When Bi substituting for As in Sc2AsSb (space group P4/mmm) (1 in 8) is calculated with HSE06, the substitution energy is 1.2 eV.
When the Pt_Co defect in CsCl-type CoAl (substitution level 1/16) is calculated with HSE06, the substitution energy is -0.7 eV.
We ran r²SCAN+rVV10 on the As_P defect in NaAg2PS4 (space group I-42m) (substitution level 1/4) and found that its substitution energy is 1.0 eV.
When the Cd_Zn defect (next to 1 Ni and 2 Zn) in La2NiZn3 (space group Pmm2) (substitution level 1/12) is calculated with HSE06, the substitution energy is 0.0 eV.
We ran GGA-PBEsol on the Sn_Bi defect in Pd3Bi2MnO8 (space group P-1) (substitution level 1/4) and found that its substitution energy is 0.0 eV.
When the P_C defect in Sc3InC (space group R-3m) (substitution level 1/7) is calculated with WC (remark: doubtful: it includes the strain energy of another functional's geometry), the substitution energy is -0.4 eV.
When Hg substituting for Al (site 2 of 6) in GaAl6NP6 (space group Cm) (1 in 18) is calculated with TM (remark: doubtful: it includes the strain energy of another functional's geometry), the substitution energy is 2.5 eV.
When Cu substituting for Al in Fe3Ni4Al (space group C2/m) (1 in 4) is calculated with r²SCAN, the substitution energy is 1.1 eV.
We ran r²SCAN on the I_Se defect in TiSn3S6Se2 (space group C2) (substitution level 1/4) and found that its substitution energy is -0.1 eV.
When H substituting for O (site 1 of 9) in breyite (CaSiO3) (space group P-1) (1 in 36) is calculated with r²SCAN (remark: doubtful: it includes the strain energy of another functional's geometry), the substitution energy is 7.8 eV.
We ran r²SCAN+rVV10 on the Fe_Mg defect in Ba2MgRuO6 (space group Fm-3m) (substitution level 1/4) (remark: not the ground state) and found that its substitution energy is 1.9 eV.
We ran r²SCAN on the P_Ge defect (site 2 of 6) in PbSi5Ge6 (space group P3m1) (substitution level 1/18) and found that its substitution energy is -0.3 eV.
We ran r²SCAN+rVV10 on the Te_Sb defect (site 1 of 3) in Ga4AlSb5 (space group I-4m2) (substitution level 1/15) (remark: doubtful: it includes the strain energy of another functional's geometry) and found that its substitution energy is 0.6 eV.
When the Ga_Rh defect in SrRhPF (space group P4/nmm) (substitution level 1/8) is calculated with vdW-DF3-opt1 (remark: doubtful: it includes the strain energy of another functional's geometry), the substitution energy is 1.6 eV.
When Sr substituting for Rb in RbKAgP (space group Amm2) (1 in 8) is calculated with BLYP (remark: doubtful: it includes the strain energy of another functional's geometry), the substitution energy is 0.1 eV.
When the N_O defect (site 3 of 3) in Y2V2O7 (space group C2/m) (substitution level 1/21) is calculated with GGA-PBEsol, the substitution energy is 3.1 eV.
When Ge substituting for S (site 4 of 5) in ZnS (space group Cm) (1 in 20) is calculated with GGA-PBEsol (remark: doubtful), the substitution energy is 3.9 eV.
When the Y_Lu defect in LuPdSn (space group P31m) (substitution level 1/9) is calculated with HSE06, the substitution energy is -0.2 eV.
We ran GGA-PBEsol on the Bi_Se defect (site 2 of 2) in RbSe (space group P31m) (substitution level 1/18) and found that its substitution energy is 1.9 eV.
When the Hf_Ca defect in Ca2RhPt3Si4 (space group C222) (substitution level 1/6) is calculated with SevenNet-l3i5 (machine-learned potential), the substitution energy is 0.5 eV.
We ran r²SCAN on the Ru_In defect (site 3 of 3) in Pt3In2 (space group P63/mmc) (substitution level 1/16) and found that its substitution energy is 2.9 eV.
When Ru substituting for Rh in A15 Cr3Rh (space group Pm-3n) (1 in 8) is calculated with HSE06 (remark: doubtful: the cells may be in different spin or electronic states, so their differences needn't come from the stated change), the substitution energy is -0.2 eV.
When the Pb_Sb defect in Rb2SbF5 (space group Cmcm) (substitution level 1/4) is calculated with PET-OMat-S (machine-learned potential), the substitution energy is 1.7 eV.
We ran r²SCAN+D3(BJ)-ATM on the Sb_B defect in wurtzite BP (space group P63mc) (substitution level 1/36) (remark: doubtful) and found that its substitution energy is 7.0 eV.
When the Br_Te defect (site 1 of 2) in Hf4SnSe8Te2 (space group P3m1) (substitution level 1/6) is calculated with HSE06+D3(BJ), the substitution energy is -0.8 eV.
We ran r²SCAN+SOC on the Cu_Au defect (14-fold site) in CaAu6Si2 (space group P4/mmm) (substitution level 1/24) (remark: doubtful: it includes the strain energy of another functional's geometry) and found that its substitution energy is 0.2 eV.
We ran LDA on the P_S defect in CsCuS (space group Cmcm) (substitution level 1/12) (remark: doubtful: it includes the strain energy of another functional's geometry) and found that its substitution energy is 2.5 eV.
When the Ti_Sr defect (10-fold site) in Sr3V2O8 (space group R-3m) (substitution level 1/6) is calculated with HSE06, the substitution energy is 3.3 eV.
When the Ge_As defect (9-fold site) in YRu6As4 (space group P-6m2) (substitution level 1/12) is calculated with HSE06, the substitution energy is 0.4 eV.
We ran AM05 on the Zn_Si defect in NiSi (space group Pmmn) (substitution level 1/16) (remark: doubtful: it includes the strain energy of another functional's geometry) and found that its substitution energy is 0.5 eV.
We ran MACE-MPA-0 (machine-learned potential) on Sr substituting for V in B2 VRu (space group Pm-3m) (1 in 16) and found that its substitution energy is 2.8 eV.
We ran HSE06 on Zr substituting for In in InS (space group Pnnm) (1 in 16) (remark: doubtful: it relaxed to a cell whose proportions differ from the given one's by over 8%) and found that its substitution energy is -0.2 eV.